Simulation summary

We ran DFT-HSE06 on the N–Y complex (N_O–Y_Hf) in zircon-type hafnium silicate (charge 0, spin 1, about Cs symmetry, nucleus: O with 1 Si at 1.62 Å, 1 Hf at 2.18 Å and 1 Y at 2.25 Å, 2.67 Å from the atom with the most spin) and found that its smallest-magnitude principal value of the ¹⁷O hyperfine tensor is -2.82 MHz, its ¹⁷O HFC principal value Aii (second largest in magnitude) is -3.37 MHz, its ¹⁷O HFC principal value Aii (greatest in magnitude) is -7.76 MHz and its core-polarization contribution to the ¹⁷O isotropic hyperfine coupling constant is 1.20 MHz.